compound  space group  system  functional  remark  result
Mo2Co5NiAl4  I4/mmm  -  SevenNet-l3i5 (machine-learned potential)  -  B_0 210 GPa
Hf2PtS6  P-3m1  -  GLLB-SC  -  hole eff. mass (directional harmonic avg.) 1.275 m₀
K₂PbSTe  P2₁/m, monoclinic  shear strain of +3.6% between the [100] and [010] directions  GGA-PBEsol  -  lowest q = 0 optical phonon frequency ν_opt (minus sign if imaginary) 35.26 cm⁻¹; mean electronic dielectric constant ε_∞ 5.652; mean long-wavelength refractive index 2.377
Al3PSb2  P3m1  -  HSE06  -  formation energy per atom -0.36 eV per atom
Sc₂InN  R3̄m, rhombohedral  -  r²SCAN  -  V/N 17.1 A^3/atom
Mg₂Sc₂Cd₃Zn  P4̄m2, tetragonal  -  PET-OMat-S (machine-learned potential)  -  elastic constant C44 51.43 GPa; ν (Hill average) 0.277; longitudinal sound velocity v_l (polycrystalline) 4.226 km s⁻¹; shear sound speed (polycrystalline) 2.346 km s⁻¹; elastic-constant Debye temperature T_D 284.0 K
BaZnGa  P6₃/mmc, hexagonal  lattice parameters set to SrZnGa values  vdW-DF3-opt1  -  DOS near E_F (about ±0.2 eV) 0.927 states/eV per atom
Mo₂CuC  P6₃/mmc, hexagonal  -  SevenNet-l3i5 (machine-learned potential)  -  elastic constant C44 74.05 GPa; ν (Hill average) 0.364; longitudinal sound velocity v_l (polycrystalline) 5.671 km s⁻¹; shear sound speed (polycrystalline) 2.626 km s⁻¹; elastic-constant Debye temperature T_D 372.3 K
BaAu₅Zn  I4̄m2, tetragonal  -  HSE06  -  V/N 20.8 A^3/atom
YScSi  P4/nmm, tetragonal  -  HSEsol  -  lowest q = 0 optical phonon frequency ν_opt (minus sign if imaginary) 122.0 cm⁻¹
CdCN₂  R3̄m, rhombohedral  -  optB88-vdW  doubtful: it includes the strain energy of another functional's geometry  formation energy per atom -0.05 eV per atom
TaFeNiAl  F-43m  -  HSE06  -  elastic constant C44 136.9 GPa; largest on-site spin moment 1.698 μB; ν (Hill average) 0.259; longitudinal sound velocity v_l (polycrystalline) 5.810 km s⁻¹; shear sound speed (polycrystalline) 3.316 km s⁻¹; elastic-constant Debye temperature T_D 464.1 K
Ba₂MgCaSe₄  P2/m, monoclinic  -  AM05  doubtful  electron effective mass 0.42 m₀
NiGe₂  Pnnm, orthorhombic  -  HSE06  -  DOS near E_F (about ±0.2 eV) 0.273 states/eV per atom
As2S2Te  R3m  -  PBE0  -  computed E_gap 1.80 eV
Sr2PtPd3  R-3m  -  HSE06  -  formation energy per atom -0.80 eV per atom
ZnVAlO₄  Imma, orthorhombic  -  CHGNet 0.3.0 (machine-learned potential)  -  G_H 42.89 GPa; VRH Young's modulus 116.9 GPa; ν (Hill average) 0.362; longitudinal sound velocity v_l (polycrystalline) 6.518 km s⁻¹; shear sound speed (polycrystalline) 3.027 km s⁻¹; elastic-constant Debye temperature T_D 463.4 K
AgGaSn2  P4/mmm  -  r2SCAN+D3(BJ)  -  DOS near E_F (about ±0.2 eV) 0.362 states/eV per atom; ⟨v_F⟩ 9.880 10⁵ m/s
CuAuAgIn2  P3m1  -  MACE-MPA-0 (machine-learned potential)  -  elastic constant C44 17.74 GPa; ν (Hill average) 0.410; longitudinal sound velocity v_l (polycrystalline) 2.978 km s⁻¹; shear sound speed (polycrystalline) 1.164 km s⁻¹; elastic-constant Debye temperature T_D 143.7 K
Au₄CuSn₃  Pmm2, orthorhombic  -  HSE06  -  lowest q = 0 optical phonon frequency ν_opt (minus sign if imaginary) 22.59 cm⁻¹
Nb₃Cu  Cmmm, orthorhombic  -  PET-MAD-S 1.6 (machine-learned potential)  -  lowest q = 0 optical phonon frequency ν_opt (minus sign if imaginary) 83.40 cm⁻¹
Sr₃Ag₂Cd₂P₄  P3̄m1, trigonal  -  GGA-PBEsol  -  ρ_calc 5.481 g cm⁻³; mean nearest-neighbour (NN) spacing 2.721 Å; cell length a 4.337 Å; lattice constant c 15.39 Å; mean distance d_avg of the 4 nearest atoms from the Cd site 2.656 Å
Mg2HgCd3S3Te3  P31m  -  vdW-DF-C09  -  shear sound speed (polycrystalline) 1.420 km s⁻¹; elastic-constant Debye temperature T_D 156.6 K
Ge₂SiC  Pmm2, orthorhombic  (001) biaxial strain, ε = -1.5%  LDA  -  DOS near E_F (about ±0.2 eV) 0.233 states/eV per atom; ⟨v_F⟩ 9.140 10⁵ m/s
Zr₂BTe  P6₃/mmc, hexagonal  -  GGA-PBEsol  -  formation energy per atom -0.88 eV per atom
BaNiZnAs2  I-4m2  -  rSCAN  -  formation energy per atom -0.69 eV per atom
TaNbCu₂Si₄  P4mm, tetragonal  -  WC  -  V/N 13.8 A^3/atom
BaCu₂P₄  I4/mmm, tetragonal  -  GGA-PBEsol  -  lowest q = 0 optical phonon frequency ν_opt (minus sign if imaginary) 71.72 cm⁻¹; phonon-limited in-plane resistivity ρ_ab at room temperature 60.02 micro-ohm cm; phonon-limited resistivity along the c axis at room temperature 96.00 micro-ohm cm; EPC constant λ 0.536; electron MFP at room temperature 7.425 nm
Ge₃C  R3̄m, rhombohedral  -  PET-OMat-S (machine-learned potential)  -  formation energy per atom 0.55 eV per atom
InGa₃P₃As  R3m, rhombohedral  -  HSE06  -  computed E_gap 1.12 eV
MnFeInGa  Pmmm, orthorhombic  -  r²SCAN  -  maximum first-shell bond length around indium 2.820 Å
Sn₂Ge₃S₂Se₃  R3m, rhombohedral  -  r²SCAN  -  V/N 24.6 A^3/atom